First-principles data

Within PBEsol, orthorhombic LiCaGa intermetallic (Pnma) (wavelength: 350, thickness: 10) is found to have a lowest of the three principal plasma energies of 3.42 eV, a ratio of the second-largest to the largest principal plasma energy of 0.99, a R at 350 nm of 38 %, a plasmonic quality factor −ε1/ε2 at 350 nm of 0.34, a CIE 1976 lightness (L*) of 86 and an a* of -1. tetragonal Nb11Pt5 intermetallic (I-42m) was studied in r2SCAN, where its formation enthalpy equals -0.5 eV per atom. orthorhombic AuTaSbTe4 (Cmcm) was studied in a learned potential, which relaxed it where DFT didn't, where its V (MLIP-relaxed) equals 28.39 Å³ per atom, its formation energy ΔEf predicted by a machine-learned interatomic potential (MLIP) for its own relaxed structure equals -0.159 eV per atom and its energy above hull after MLIP-only relaxation equals 102 meV/atom. Within r2SCAN, of the electrons alone, at long wavelengths, rhombohedral lithium tantalum nitride LiTaN2 (R-3m) is found to have a refractive index n of 2.920 and an optical anisotropy Δn of 1.061. orthorhombic beryllium indium gallium fluoride BeInGaF4 (Pnma) was studied in an independent-particle absorption spectrum (r2SCAN, shifted to HSE06's gap), where its optical birefringence at 589 nm equals 0.342, its index of refraction at 589 nm equals 2.04 and its calculated offset of the absorption edge above Eg equals 0.28 eV. orthorhombic strontium calcium titanium oxide SrCaTi2O6 (Pmn21) was studied in r2SCAN+rVV10, where its average volume per atom equals 11 Å³ per atom. Within HSE06, monoclinic ZrNF (P21/c) is found to have a magnetization M of 0.0 μ_B/atom. orthorhombic BiSbS2I2 (Pmn21) was studied in r2SCAN, where its theoretical density equals 5.56 g/cm^3, its formation energy ΔEcp relative to the most competing phases equals -1 meV/atom and its energy of cohesion equals 2.64 eV per atom.